First-principles data

Calculations on CaPb (P4/mmm) with r2SCAN yield a fraction of incident solar radiation absorbed by a flat surface of 33 %, a localised surface plasmon Q factor (−ε_1/ε_2) for 532 nm light of 0.34, an optical reflectivity at a wavelength of 532 nm of 60 %, a luminous transmittance in daylight (10 nm film) of 51 %, a polarization contrast in reflectance at 532 nm of 22 points and a ratio of the second-largest to the largest principal plasma energy of 1. Calculations on As1 Ni2 Po2 (No. 194) with r2SCAN+rVV10 yield a fraction of incident solar radiation absorbed by a flat surface of 38 %, a localised surface plasmon Q factor (−ε_1/ε_2) for 633 nm light of 0.34 and an optical reflectivity at a wavelength of 633 nm of 60 %. Calculations on Zn2Te (Fm-3m) with r2SCAN+rVV10 yield a fraction of incident solar radiation absorbed by a flat surface of 32 %, a localised surface plasmon Q factor (−ε_1/ε_2) for 633 nm light of 0.37, an optical reflectivity at a wavelength of 633 nm of 68 %, a luminous transmittance in daylight (10 nm film) of 17 % and a polarization contrast in reflectance at 633 nm of 0 points. Calculations on Sr1 Tl3 (No. 139) with r2SCAN yield a fraction of incident solar radiation absorbed by a flat surface of 22 %, a localised surface plasmon Q factor (−ε_1/ε_2) for 532 nm light of 1.74, an optical reflectivity at a wavelength of 532 nm of 80 %, a luminous transmittance in daylight (10 nm film) of 24 %, a polarization contrast in reflectance at 532 nm of 3 points and a ratio of the second-largest to the largest principal plasma energy of 0.98. Calculations on ScCoP (Pnma) with r2SCAN yield a fraction of incident solar radiation absorbed by a flat surface of 50 %, a localised surface plasmon Q factor (−ε_1/ε_2) for 633 nm light of 0.00, an optical reflectivity at a wavelength of 633 nm of 51 %, a luminous transmittance in daylight (10 nm film) of 21 %, a polarization contrast in reflectance at 633 nm of 4 points and a ratio of the second-largest to the largest principal plasma energy of 0.94. Calculations on Ac1 Al1 I1 (No. 164) with r2SCAN yield a fraction of incident solar radiation absorbed by a flat surface of 65 %, a localised surface plasmon Q factor (−ε_1/ε_2) for 633 nm light of 0.00, an optical reflectivity at a wavelength of 633 nm of 31 % and a luminous transmittance in daylight (10 nm film) of 45 %. Calculations on In4 Pd1 (No. 229) with r2SCAN yield a fraction of incident solar radiation absorbed by a flat surface of 16 %, a localised surface plasmon Q factor (−ε_1/ε_2) for 800 nm light of 1.21, an optical reflectivity at a wavelength of 800 nm of 81 % and a luminous transmittance in daylight (10 nm film) of 29 %. With r2SCAN, we obtain for Al2 Ca1 Pt2 (No. 139) a fraction of incident solar radiation absorbed by a flat surface of 28 %, a localised surface plasmon Q factor (−ε_1/ε_2) for 633 nm light of 1.19, an optical reflectivity at a wavelength of 633 nm of 75 % and a luminous transmittance in daylight (10 nm film) of 36 %. Calculations on Ba1 Cd1 Sb2 (No. 139) with r2SCAN+rVV10 yield a fraction of incident solar radiation absorbed by a flat surface of 55 %, a localised surface plasmon Q factor (−ε_1/ε_2) for 532 nm light of 0.00, an optical reflectivity at a wavelength of 532 nm of 35 %, a luminous transmittance in daylight (10 nm film) of 46 % and a polarization contrast in reflectance at 532 nm of 7 points. With r2SCAN, we obtain for BaAl3Ge (I4mm) a fraction of incident solar radiation absorbed by a flat surface of 42 %, a localised surface plasmon Q factor (−ε_1/ε_2) for 250 nm light of 1.34, an optical reflectivity at a wavelength of 250 nm of 68 % and a luminous transmittance in daylight (10 nm film) of 17 %. With r2SCAN, we obtain for Ca2In3Al (P3m1) a fraction of incident solar radiation absorbed by a flat surface of 42 %, a localised surface plasmon Q factor (−ε_1/ε_2) for 300 nm light of 1.09, an optical reflectivity at a wavelength of 300 nm of 65 % and a luminous transmittance in daylight (10 nm film) of 11 %. With r2SCAN, we obtain for Al4 Pt3 (No. 123) a fraction of incident solar radiation absorbed by a flat surface of 31 %, a localised surface plasmon Q factor (−ε_1/ε_2) for 633 nm light of 1.15, an optical reflectivity at a wavelength of 633 nm of 69 % and a luminous transmittance in daylight (10 nm film) of 43 %. With r2SCAN, we obtain for Pd1 Sr1 Zn1 (No. 62) a fraction of incident solar radiation absorbed by a flat surface of 39 %, a localised surface plasmon Q factor (−ε_1/ε_2) for 250 nm light of 0.38, an optical reflectivity at a wavelength of 250 nm of 35 %, a luminous transmittance in daylight (10 nm film) of 31 % and a polarization contrast in reflectance at 250 nm of 8 points. Calculations on Ca2Pd4As3 (I-4m2) with r2SCAN yield a fraction of incident solar radiation absorbed by a flat surface of 48 %, a localised surface plasmon Q factor (−ε_1/ε_2) for 633 nm light of 0.19, an optical reflectivity at a wavelength of 633 nm of 50 % and a luminous transmittance in daylight (10 nm film) of 36 %. With r2SCAN, we obtain for Ba5 Cu42 P10 (No. 123) a fraction of incident solar radiation absorbed by a flat surface of 43 %, a localised surface plasmon Q factor (−ε_1/ε_2) for 800 nm light of 0.37, an optical reflectivity at a wavelength of 800 nm of 57 %, a luminous transmittance in daylight (10 nm film) of 38 %, a polarization contrast in reflectance at 800 nm of 1 points and a ratio of the second-largest to the largest principal plasma energy of 1. Calculations on Ba1 In2 Mg2 (No. 139) with r2SCAN yield a fraction of incident solar radiation absorbed by a flat surface of 43 %, a localised surface plasmon Q factor (−ε_1/ε_2) for 633 nm light of 0.34, an optical reflectivity at a wavelength of 633 nm of 61 %, a luminous transmittance in daylight (10 nm film) of 30 % and a polarization contrast in reflectance at 633 nm of 3 points.